Q: What does r2SCAN shifted to the HSE06 gap give for Rb3Sc(AsO4)2 (No. 164)?
A: The real part of the refractive index at 589 nm with the electric field perpendicular to c is 1.72 and the c-axis refractive index at 589 nm is 1.71.

Task: estimate the r2SCAN shifted to the HSE06 gap result for K2Ac2IrO7 (No. 167).
Answer: real part of the refractive index at 589 nm with the electric field perpendicular to c 2.88 and c-axis refractive index at 589 nm 2.44

Q: What does r2SCAN shifted to the HSE06 gap give for KNaMoO4 (No. 11)?
A: The RI at 589 nm (along b) is 1.72, the c-axis refractive index at 589 nm is 1.74 and the refractive index n at 589 nm for polarisation normal to (100) is 1.79.

Task: estimate the r2SCAN shifted to the HSE06 gap result for Cs2MoC2O4S5 (Pna21).
Answer: refractive index along the a axis at 589 nm 2.15, RI at 589 nm (along b) 2.06 and c-axis refractive index at 589 nm 2.15

Q: What does r2SCAN+rVV10 shifted to the HSE06 gap give for C6H5O3PSn (No. 9)?
A: The RI at 589 nm (vibration direction 47° from a) is 1.76, the RI at 589 nm (along b) is 1.93 and the index of refraction at 589 nm for light polarized 30° from the c-axis is 1.93.

Q: What does r2SCAN shifted to the HSE06 gap give for RbMnPuO6 (No. 149)?
A: The real part of the refractive index at 589 nm with the electric field perpendicular to c is 2.41 and the c-axis refractive index at 589 nm is 2.01.

Task: estimate the r2SCAN+rVV10 shifted to the HSE06 gap result for Cs2NaInP2 (No. 72).
Answer: refractive index along the a axis at 589 nm 2.90, RI at 589 nm (along b) 2.81 and c-axis refractive index at 589 nm 3.08

Task: estimate the r2SCAN shifted to the HSE06 gap result for KCuO (No. 139).
Answer: real part of the refractive index at 589 nm with the electric field perpendicular to c 2.02 and c-axis refractive index at 589 nm 1.86

Q: What does r2SCAN+U+rVV10 shifted to the HSE06 gap give for Cs2PbMnBr6 (No. 164)?
A: The real part of the refractive index at 589 nm with the electric field perpendicular to c is 1.93 and the c-axis refractive index at 589 nm is 1.99.

Q: What does r2SCAN+rVV10 shifted to the HSE06 gap give for C10H6Cd2O10 (C2/c)?
A: The index of refraction at 589 nm for light polarized 32° from the c-axis is 1.71, the RI at 589 nm (along b) is 1.90 and the RI at 589 nm (vibration direction 10° from a) is 1.93.

Task: estimate the r2SCAN+rVV10 shifted to the HSE06 gap result for RbBiZnS3 (No. 11).
Answer: index of refraction at 589 nm for light polarized 22° from the c-axis 2.41, RI at 589 nm (vibration direction 37° from a) 2.69 and RI at 589 nm (along b) 2.74

Task: estimate the r2SCAN+rVV10 shifted to the HSE06 gap result for LaAgSnSe3 (P21/m).
Answer: RI at 589 nm (vibration direction 39° from a) 3.63, RI at 589 nm (along b) 3.75 and index of refraction at 589 nm for light polarized 27° from the c-axis 4.06

Q: What does r2SCAN+rVV10 shifted to the HSE06 gap give for C6H4BrCu2N5 (No. 9)?
A: The RI at 589 nm (along b) is 1.88, the refractive index (589 nm, nearly ⊥ ab plane) is 2.17 and the RI at 589 nm (vibration direction 6° from a) is 2.50.

Q: What does r2SCAN+rVV10 shifted to the HSE06 gap give for Bi2MgF12 (No. 2)?
A: The index of refraction at 589 nm for light polarized 40° from the c-axis is 1.61, the real part of the refractive index at 589 nm with the electric field 25° off the b axis is 1.62 and the RI at 589 nm (vibration direction 28° from a) is 1.64.

Task: estimate the r2SCAN shifted to the HSE06 gap result for CoCrS3 (No. 11).
Answer: index of refraction at 589 nm for light polarized 13° from the c-axis 4.01, RI at 589 nm (vibration direction 26° from a) 4.78 and RI at 589 nm (along b) 4.99

Task: estimate the r2SCAN shifted to the HSE06 gap result for LiPaCSe (No. 166).
Answer: real part of the refractive index at 589 nm with the electric field perpendicular to c 3.76 and c-axis refractive index at 589 nm 3.33

Task: estimate the r2SCAN+U shifted to the HSE06 gap result for MgMnGe2O6 (No. 15).
Answer: index of refraction at 589 nm for light polarized 39° from the c-axis 1.83, RI at 589 nm (along b) 1.86 and RI at 589 nm (vibration direction 49° from a) 1.87

Q: What does r2SCAN+rVV10 shifted to the HSE06 gap give for C10H10K2O8S2 (No. 14)?
A: The refractive index (589 nm, nearly ⊥ ab plane) is 1.58, the RI at 589 nm (vibration direction 9° from a) is 1.86 and the RI at 589 nm (along b) is 1.92.

Q: What does r2SCAN shifted to the HSE06 gap give for K2TlTaO4 (No. 42)?
A: The refractive index along the a axis at 589 nm is 1.90, the RI at 589 nm (along b) is 1.85 and the c-axis refractive index at 589 nm is 1.81.

Task: estimate the r2SCAN+rVV10 shifted to the HSE06 gap result for Na2TlAsBr6 (No. 146).
Answer: real part of the refractive index at 589 nm with the electric field perpendicular to c 2.31 and c-axis refractive index at 589 nm 2.33

Q: What does r2SCAN shifted to the HSE06 gap give for Rb2CaCd2O4 (No. 12)?
A: The RI at 589 nm (vibration direction 19° from a) is 1.87, the RI at 589 nm (along b) is 1.88 and the index of refraction at 589 nm for light polarized 59° from the c-axis is 2.11.

Task: estimate the r2SCAN+rVV10 shifted to the HSE06 gap result for Bi3O2S3 (No. 139).
Answer: real part of the refractive index at 589 nm with the electric field perpendicular to c 4.46 and c-axis refractive index at 589 nm 3.35

Q: What does r2SCAN shifted to the HSE06 gap give for CsHSO4 (No. 14)?
A: The RI at 589 nm (vibration direction 49° from a) is 1.53, the RI at 589 nm (along b) is 1.55 and the index of refraction at 589 nm for light polarized 29° from the c-axis is 1.56.

Q: What does r2SCAN+U shifted to the HSE06 gap give for Mn3OF5 (P-1)?
A: The index of refraction at 589 nm for light polarized 27° from the c-axis is 0.98, the RI at 589 nm (vibration direction 41° from a) is 1.74 and the real part of the refractive index at 589 nm with the electric field 38° off the b axis is 3.48.

Q: What does r2SCAN shifted to the HSE06 gap give for Na4SeO5 (No. 2)?
A: The index of refraction at 589 nm for light polarized 27° from the c-axis is 1.68, the real part of the refractive index at 589 nm with the electric field 14° off the b axis is 1.68 and the RI at 589 nm (vibration direction 37° from a) is 1.74.

Task: estimate the r2SCAN shifted to the HSE06 gap result for GdLuCu2O2Te2 (No. 99).
Answer: real part of the refractive index at 589 nm with the electric field perpendicular to c 3.20 and c-axis refractive index at 589 nm 3.11

Q: What does r2SCAN shifted to the HSE06 gap give for TiO2 (Pnma)?
A: The refractive index along the a axis at 589 nm is 2.31, the RI at 589 nm (along b) is 2.46 and the c-axis refractive index at 589 nm is 2.08.
In the lab, TiO2 (phase not stated) shows a refractive index of 2.71 (single crystal, at 1530 nm, along c). In the lab, TiO2 (rutile, P42/mnm) shows a refractive index of 2.616 (in the basal plane, visible light).

Task: estimate the r2SCAN shifted to the HSE06 gap result for RbKOs2O8 (No. 119).
Answer: real part of the refractive index at 589 nm with the electric field perpendicular to c 1.26 and c-axis refractive index at 589 nm 1.59

Q: What does r2SCAN+rVV10 shifted to the HSE06 gap give for C14H18N6 (No. 2)?
A: The RI at 589 nm (vibration direction 57° from a) is 1.63, the RI at 589 nm (vibration direction 35° from a) is 1.65 and the real part of the refractive index at 589 nm with the electric field 37° off the b axis is 1.99.

Task: estimate the r2SCAN+rVV10 shifted to the HSE06 gap result for C11H10O4 (No. 2).
Answer: RI at 589 nm (vibration direction 24° from a) 1.67, real part of the refractive index at 589 nm with the electric field 43° off the b axis 1.88 and index of refraction at 589 nm for light polarized 27° from the c-axis 1.90

Q: What does r2SCAN+rVV10 shifted to the HSE06 gap give for Rb4(O2)Br3 (C2/c)?
A: The refractive index n at 589 nm for polarisation normal to (100) is 1.56, the RI at 589 nm (along b) is 1.57 and the c-axis refractive index at 589 nm is 1.59.

Task: estimate the r2SCAN shifted to the HSE06 gap result for Rb4V6O12(TeO6)(TeO3)2 (No. 167).
Answer: real part of the refractive index at 589 nm with the electric field perpendicular to c 1.96 and c-axis refractive index at 589 nm 1.98